We ran r2SCAN+rVV10 on the (0001) face of WC-type HfS and found that its workfunction is 5.1 eV. When the (110) surface of NiRhGe2 (Pmc21) (no spin) is calculated with DFT (r2SCAN), the workfunction is 4.5 eV.